- otherwise Cl-terminated Si(001)-(2×1), reaction Si3H8(g) → SiH(SiH3)2* + H* (dissociative adsorption) at the two atoms of one dimer (bare Si and bare Si), 2.36 nm² surface cell: r2SCAN+rVV10 length of the new Si-Si bond in the product 2.36 Å, post-reaction bond distance R(H-Si) of the newly formed bond 1.49 Å
- bilayer-stepped 4H-SiC(000$\bar{1}$), otherwise H-saturated, reaction SiH2Cl2(g) → SiHCl2* + H* (dissociative adsorption) at two neighbouring atoms of a step's edge (bare Si and bare Si), surface cell area 2.62 nm²: r2SCAN+rVV10 length of the newly formed Si-Si bond in the product 2.41 Å, H-Si internuclear distance across the new bond in the optimized product structure 1.49 Å
- bare Si$_{0.5}$Ge$_{0.5}$(001)-2×1 surface, epitaxially strained to silicon (−2.0%), reaction SiH2Cl2(g) → SiHCl2* + H* (dissociative adsorption; SiHCl2 goes to the Si atom and H to the Ge atom) at the two atoms of one dimer (bare Si and bare Ge), surface cell area 2.36 nm²: r2SCAN+rVV10 (remark: one random arrangement of the alloy) length of the newly formed Si-Si bond in the product 2.32 Å, H-Ge internuclear distance across the new bond in the optimized product structure 1.54 Å
- hydrogen-passivated silicon (001) 2×1 surface with one buried P atom just under the reaction site, reaction SiH2(g) + H* → SiH3* (insertion in a surface bond) at a surface Si atom, surface cell area 2.36 nm²: r2SCAN+rVV10 length of the newly formed Si-Si bond in the product 2.34 Å, Si-H internuclear distance across the new bond in the optimized product structure 1.48 Å